Computed values

germanium(IV) sulfide (Fdd2), substitutional In impurity at the Ge site (InGe) (site 1 of 2), 1 in 12 by DFT (r2SCAN) => unit-cell parameter a 11.70 angstrom, cell length b 22.96 angstrom, c-axis lattice parameter 7.197 angstrom, average of the 4 shortest interatomic distances from the doping site 2.472 angstrom, lattice volume change on a per-atom basis -3.928 %
anti-ThCr2Si2-type La2BiO2, substitutional Ta impurity at the Bi site (TaBi), 1 in 5 by r²SCAN+SOC => substitution energy E_sub 5.64 eV